DFT results

r2SCAN+rVV10//rev-vdW-DF2 run on reaction Si(CH3)(N(CH3)2)* → N(CH3)2* + SiCH3* on W(110) (remark: the same calculation in rev-vdW-DF2 missed its lab check) finished: activation energy (E_a) relative to the adsorbed reactant state = 0.75 eV
r2SCAN+rVV10//rev-vdW-DF2 run on reaction HfCp2Cl2* → Hf(cyclo[CCHCHCHCH])CpCl2* + H* on Hf/N-terminated HfN(100) (remark: the same calculation in rev-vdW-DF2 missed its lab check; the barrier may be too low, as DFT didn't follow the whole path) finished: activation energy (E_a) relative to the adsorbed reactant state = 0.27 eV, E_TS − E(gas-phase reactant) = -1.99 eV
optB88-vdW//rev-vdW-DF2 run on the reaction AlCl* → Al* + Cl* on Rh(100) (remark: the same calculation in rev-vdW-DF2 missed its lab check) finished: activation energy (E_a) relative to the adsorbed reactant state = 0.74 eV, E_TS − E(gas-phase reactant) = -2.99 eV
optB88-vdW//rev-vdW-DF2 run on cleavage of Si3H8* into SiH3SiH2SiH2* + H* on a tetragonal MoSi2(112) slab terminated by Si and pre-covered by 2.4 (CH3)3CN per nm², in-plane cell area 1.65 nm² (remark: the same calculation in rev-vdW-DF2 missed its lab check on clean surfaces' barriers) finished: activation energy (E_a) relative to the adsorbed reactant state = 0.97 eV, reverse barrier height, E_b,rev, from products at infinite separation on the surface = 1.73 eV, E_TS − E(gas-phase reactant) = 0.40 eV
optB88-vdW//rev-vdW-DF2 run on decomposition of AlH(CH3)2* to Al(CH3)2* + H* over Al/Sc-terminated Al3Sc(111) in the presence of preadsorbed atomic bromine (8.6 atoms/nm²), in-plane cell area 1.16 nm² (remark: the same calculation in rev-vdW-DF2 missed its lab check on clean surfaces' barriers; the saddle has no imaginary mode on a rigid slab) finished: activation energy (E_a) relative to the adsorbed reactant state = 0.00 eV
RPBE//rev-vdW-DF2 run on AlI(ads) → Al(ads) + I(ads) on RhAl(110) (Al/Rh termination) with 7.9 P nm⁻² preadsorbed, in-plane cell area 1.01 nm² (remark: the surface itself rearranges; the layer rearranges into a lower form than its reference; the layer has a lower arrangement that the search missed; counts from the reactant's rearranged layer; the search may have missed a lower arrangement of the layer) finished: activation energy (E_a) relative to the adsorbed reactant state = 1.43 eV
RPBE//rev-vdW-DF2 run on elementary step *SiH3F → *SiH3 + *F on the Ni/Si-terminated (010) facet of NiSi in the cell setting with b < a < c finished: activation energy (E_a) relative to the adsorbed reactant state = 0.75 eV, E_TS − E(gas-phase reactant) = 0.45 eV
optB88-vdW//rev-vdW-DF2 run on the reaction Ti(CH3)Cl3* → TiCl3* + CH3* on Si-terminated C54-TiSi2(111) precovered with 10.3 Cl per nm², 1.36 nm² cell (remark: the same calculation in rev-vdW-DF2 missed its lab check on clean surfaces' barriers; the surface itself rearranges; the layer rearranges into a lower form than its reference; it may split as it lands; the layer has a lower arrangement that the search missed; counts from the reactant's rearranged layer; may include a further rebuilding of the surface) finished: activation energy (E_a) relative to the adsorbed reactant state = 1.11 eV